First-principles data

- La6Al2SiSe14 (space group P3): r2SCAN+rVV10 electrons per atom (filled shells, La 5d) 1.8, electrons per atom (filled shells, La 4f) 0.2, band centre from the valence band top (filled shells, La 4f) -1.42 eV, electrons per atom (filled shells, Al 3p) 1.7, electrons per atom (filled shells, Si 3p) 2.3, electrons per atom (filled shells, Se 4p) 4.6
- C2H3AgN4 (space group C2/c): r2SCAN+rVV10 electrons per atom (filled shells, Ag 4d) 9.8, band centre from the valence band top (filled shells, Ag 4d) -1.57 eV, electrons per atom (filled shells, C 2p) 2.8, band centre from the valence band top (filled shells, C 2p) -5.14 eV, electrons per atom (filled shells, N 2p) 3.3, band centre from the valence band top (filled shells, N 2p) -4.54 eV
- PuSb4O12 (space group Im-3): r2SCAN+U electrons per atom (filled shells, Sb 5p) 1.0, band centre from the valence band top (filled shells, Sb 5p) -4.67 eV, electrons per atom (filled shells, O 2p) 5.0, band centre from the valence band top (filled shells, O 2p) -2.07 eV
- Ag2RuLa3 (space group P2/m): r2SCAN electrons per atom (filled shells, Ag 4d) 9.7, band centre from the Fermi level (filled shells, Ag 4d) -5.17 eV
- SnAcTlCl6 (space group P42nm): r2SCAN+rVV10 electrons per atom (filled shells, Sn 5s) 1.9, band centre from the valence band top (filled shells, Sn 5s) -4.45 eV, electrons per atom (filled shells, Sn 5p) 1.3, electrons per atom (filled shells, Cl 3p) 5.4, band centre from the valence band top (filled shells, Cl 3p) -2.45 eV
- CrNiK2Se4 (space group Fddd): r2SCAN+rVV10 electrons per atom (filled shells, Se 4p) 4.7, band centre from the Fermi level (filled shells, Se 4p) -2.87 eV
- NbBaTl2Cl8 (space group P2/m): r2SCAN+rVV10 electrons per atom (filled shells, Cl 3p) 5.5, band centre from the valence band top (filled shells, Cl 3p) -3.44 eV
- C2H12FN6O3P (space group Cm): r2SCAN+rVV10 electrons per atom (filled shells, O 2p) 5.0, band centre from the valence band top (filled shells, O 2p) -2.44 eV, electrons per atom (filled shells, N 2p) 4.2, band centre from the valence band top (filled shells, N 2p) -4.92 eV, electrons per atom (filled shells, F 2p) 5.5, band centre from the valence band top (filled shells, F 2p) -5.15 eV
- Sn9InLa2 (space group P4/mmm): r2SCAN electrons per atom (filled shells, La 5d) 2.4, band centre from the Fermi level (filled shells, La 5d) -2.81 eV, electrons per atom (filled shells, La 4f) 0.2, band centre from the Fermi level (filled shells, La 4f) -1.33 eV, electrons per atom (filled shells, In 5s) 1.5, band centre from the Fermi level (filled shells, In 5s) -4.20 eV
- SnNiMg (space group P4/nmm): r2SCAN electrons per atom (filled shells, Ni 3d) 9.0, band centre from the Fermi level (filled shells, Ni 3d) -1.86 eV, electrons per atom (filled shells, Sn 5s) 1.6, band centre from the Fermi level (filled shells, Sn 5s) -7.74 eV, electrons per atom (filled shells, Sn 5p) 3.6, band centre from the Fermi level (filled shells, Sn 5p) -2.94 eV
- Ba2TeCl2 (space group P-3m1): r2SCAN+rVV10 electrons per atom (filled shells, Ba 5p) 6.0, band centre from the valence band top (filled shells, Ba 5p) -12.20 eV, electrons per atom (filled shells, Te 5s) 1.9, band centre from the valence band top (filled shells, Te 5s) -8.81 eV, electrons per atom (filled shells, Te 5p) 5.4, band centre from the valence band top (filled shells, Te 5p) -0.42 eV
- MnKP (space group P4/nmm): r2SCAN+rVV10 electrons per atom (filled shells, K 3p) 6.0, band centre from the valence band top (filled shells, K 3p) -14.96 eV, electrons per atom (filled shells, Mn 3d) 5.5, band centre from the valence band top (filled shells, Mn 3d) -2.88 eV, electrons per atom (filled shells, P 3p) 4.6, band centre from the valence band top (filled shells, P 3p) -2.55 eV
- VK2O2F3 (space group Pnma): r2SCAN electrons per atom (filled shells, F 2p) 5.7, band centre from the valence band top (filled shells, F 2p) -3.06 eV
- BaTeO3 (space group P21): r2SCAN electrons per atom (filled shells, Ba 5p) 5.9, band centre from the valence band top (filled shells, Ba 5p) -10.22 eV, electrons per atom (filled shells, Te 5s) 1.3, band centre from the valence band top (filled shells, Te 5s) -7.60 eV, electrons per atom (filled shells, Te 5p) 2.0, band centre from the valence band top (filled shells, Te 5p) -3.46 eV
- BiBaSe3 (space group C2/m): r2SCAN+rVV10 electrons per atom (filled shells, Ba 5p) 6.0, band centre from the valence band top (filled shells, Ba 5p) -12.70 eV, electrons per atom (filled shells, Bi 6s) 1.9, band centre from the valence band top (filled shells, Bi 6s) -10.28 eV, electrons per atom (filled shells, Bi 6p) 2.3, electrons per atom (filled shells, Se 4p) 4.8
- V4CrNi (space group P4/mmm): r2SCAN electrons per atom (filled shells, V 3d) 3.9, band centre from the Fermi level (filled shells, V 3d) -1.82 eV, electrons per atom (filled shells, Cr 3d) 5.3, band centre from the Fermi level (filled shells, Cr 3d) -1.66 eV, electrons per atom (filled shells, Ni 3d) 8.8, band centre from the Fermi level (filled shells, Ni 3d) -2.64 eV